Within PBEsol + Landauer transport, the Σ33 (225)[1-10] symmetric tilt grain boundary in fcc Cu (remark: the same calculation in r2SCAN missed its lab check; may include another fault beside the boundary; a lower structure may exist; may depend on the cell's size; the boundary changed form in its last relaxation) is found to have an areal resistance of 0.103 fΩ m², an average probability of electron reflection of 10.4 % and a conductance per area from the Landauer formula of 1.016 ×10¹⁵ S/m².